{"compound": "Cd5ZnSSe5", "space_group": "R3", "system": "biaxial ε_∥ = +1%, (0001) plane", "method": "r2SCAN+rVV10", "average volume per atom [Å3/atom]": 27.0}